crystal & symmetry & system & theory & remark & result & experimental value \\
\hline
CoNbO3 & R-3, rhombohedral & - & r²SCAN & not the ground state; without LO-TO splitting & highest optical phonon frequency at Γ 605 cm⁻¹ & - \\
HfTiV4Mn6 & I4/mmm, tetragonal & - & r²SCAN & doubtful & magnetic moment per atom 0.47 μB/atom & - \\
AgCu2Sn & Amm2, orthorhombic & - & PET-OMat-S (machine-learned potential) & - & shear modulus (VRH average) 22.04 GPa; isotropic Young's modulus in the Voigt–Reuss–Hill (VRH) scheme 61.28 GPa; Poisson's ratio from the Hill-averaged bulk and shear moduli 0.390; polycrystalline P-wave velocity 3.683 km s⁻¹; S-wave velocity of the polycrystalline material 1.563 km s⁻¹; elastic Debye temperature θD 207.6 K & - \\
ZrTa3O6 & R-3, rhombohedral & - & r2SCAN+D3(BJ)-ATM & - & average ε∞ 6.207; isotropically averaged refractive index n(λ → ∞) 2.491 & - \\
La6InAgZn4 & I4/mmm & +1.2% uniaxial strain along [001] & r²SCAN & - & N(E) within ~0.4 eV of EF 0.920 states/eV per atom; strain energy 0.438 meV/atom; axial stress under uniaxial loading (tensile positive) 0.401 GPa & - \\
W8SiGe3 & P422, tetragonal & - & GGA-PBEsol & - & softest optical mode frequency at q = 0 (negative if unstable) 83.92 cm⁻¹ & - \\
ZrAl3 & Pm-3m & at 12 GPa & GGA-PBEsol & - & softest optical mode frequency at q = 0 (negative if unstable) 247.8 cm⁻¹ & - \\
Cr3SnGe2 & P6/mmm, hexagonal & - & r²SCAN & - & crystallographic density Dx 7.346 g cm⁻³; mean NN distance 2.539 Å; lattice parameter a 5.189 Å; unit-cell parameter c 4.072 Å; mean distance between the chromium site and the 10 closest atoms 2.568 Å & - \\
Mn5NiSn2N2 & I4/mmm, tetragonal & - & SevenNet-l3i5 (machine-learned potential) & - & atomic volume 11.9 Å3/atom & - \\
V5Pt & P-1, triclinic & - & GGA-PBEsol & - & N(E) within ~0.4 eV of EF 0.862 states/eV per atom & - \\
InN & - & +1.5% shear strain between [1-100] and [0001] & GFN1-xTB (tight binding) & - & strain energy 0.280 meV/atom; τ 0.345 GPa & - \\
Na4AuIBrCl & P2/m, monoclinic & +1.6% uniaxial strain along [001] & r²SCAN & - & longest Au bond length in the first coordination shell 3.068 Å; mean lateral strain ε_lat -0.458 % & - \\
Mg2CuIn & Cmmm, orthorhombic & - & PET-OMat-S (machine-learned potential) & - & atomic volume 19.4 Å3/atom & - \\
LuAsO4 & P4/nbm, tetragonal & - & GGA-PBEsol & - & formation energy per atom -2.37 eV/atom & - \\
Ti2Te & P63/mmc & - & GGA-PBEsol & - & N(E) within ~0.2 eV of EF 0.645 states/eV per atom & - \\
Zr2WS6 & C2/m, monoclinic & - & rVV10 & - & N(E) within ~0.2 eV of EF 0.584 states/eV per atom & - \\
RhNiP & F-43m, cubic & - & PBEsol+DMFT & - & maximum dynamically screened moment of a d shell in the paramagnetic state 0.065 μ_B; largest instantaneous d-shell magnetic moment 1.201 μ_B; quasiparticle mass enhancement factor m*/mb 1.187 & - \\
Hf2CN & Pmma, orthorhombic & on the lattice of Nb2CN & r2SCAN+SOC & - & N(E) within ~0.2 eV of EF 0.248 states/eV per atom & - \\
ZrPbS3Se & Cmc21, orthorhombic & - & rVV10 & - & formation energy per atom -0.93 eV/atom & - \\
PtFe2Ni & R-3m, rhombohedral & - & GGA-PBEsol & - & polycrystalline P-wave velocity 5.353 km s⁻¹; S-wave velocity of the polycrystalline material 2.817 km s⁻¹; elastic Debye temperature θD 405.8 K & - \\
Fr4Na4TeSe3 & I4mm, tetragonal & - & GGA-PBEsol & - & polycrystalline P-wave velocity 2.405 km s⁻¹; S-wave velocity of the polycrystalline material 1.310 km s⁻¹; elastic Debye temperature θD 132.7 K & - \\
HfScCu & P4/mmm, tetragonal & - & BEEF-vdW & doubtful: the average over energy may be far from the value at the Fermi level itself, and can even change the other way & N(E) within ~0.2 eV of EF 1.392 states/eV per atom & - \\
IO2F & Cc, monoclinic & - & SevenNet-0+D3(BJ) (machine-learned potential) & - & formation energy per atom -0.85 eV/atom & - \\
CsLiSO4 & F-43m & on the lattice of CsLiSeO4 & HSE06+BSE & - & binding energy of the first direct exciton 1.456 eV; refractive index at 589 nm including excitonic effects 1.583 & - \\
CaMgSi3 & Pmn21, orthorhombic & - & HSE & - & computed bandgap energy 0.00 eV & - \\
In2MnZnF6 & Fm-3m & -2% biaxial strain in the (110) plane & OFR2 & - & magnetic moment per atom 0.50 μB/atom & - \\
MgTiCu4 & F-43m, cubic & - & HSE & - & bulk modulus 113 GPa & - \\
GaTeH & P-1 & - & DFT-LDA & - & formation energy per atom -0.24 eV/atom & - \\
SrNi2Cu3 & P6/mmm, hexagonal & - & PET-OMat-S (machine-learned potential) & - & shear modulus (VRH average) 43.74 GPa; isotropic Young's modulus in the Voigt–Reuss–Hill (VRH) scheme 113.8 GPa; elastic stiffness c11 131.9 GPa; elastic stiffness c12 66.19 GPa; elastic stiffness c13 72.20 GPa; elastic stiffness c33 188.3 GPa & - \\
Ra2SrHf2O7 & I4/mmm, tetragonal & - & HSE & - & crystallographic density Dx 8.714 g cm⁻³; mean NN distance 2.271 Å; lattice parameter a 4.167 Å; unit-cell parameter c 22.14 Å; mean distance between the radium site and the 9 closest atoms 2.931 Å & - \\
LaAl2Si2 & P-3m1 & +3% biaxial strain in the (0001) plane, other dimensions held & r2SCAN-L & - & N(E) within ~0.2 eV of EF 0.385 states/eV per atom; strain energy 16.81 meV/atom; average in-plane stress (tensile positive) 4.345 GPa & - \\
beta-Nb2C & P-31m, trigonal & - & GGA-PBEsol & - & electrical resistivity at 300 K 34.4 μΩ·cm & Nb2C (hcp, P63/mmc): resistivity = 65 μΩ cm (298 K) \\